Calculated properties

Crystal  Symmetry  Theory  Result
LiSiB  Pnma  HSE06 hybrid DFT  calculated band gap 0.53 eV
monoclinic B3 F1 N2 O1  Cc  r2SCAN meta-GGA  electronic permittivity by r2SCAN 2.88
(131)-oriented orthorhombic Ba1 Cu5 Si3 surface  Cmcm  r2SCAN meta-GGA  work function 3.80 eV
monoclinic Co2 Ge3 Te1  P2<sub>1</sub>/c  r2SCAN meta-GGA  volume 17.3 Å³ per atom
triclinic Li13 N12 Zn11  P1  GGA-PBEsol  volume 9.4 Å³ per atom
(310)-oriented monoclinic B12 Cu1 Li1 Si2 surface  C2/m  r2SCAN meta-GGA  surface energy 2.35 J/m²
NaZn2BeGaSe5  P212121  r2SCAN meta-GGA  formation energy -0.88 eV per atom
monoclinic Ni2 Pt1 Te2  P2<sub>1</sub>/m  r2SCAN meta-GGA  volume 18.8 Å³ per atom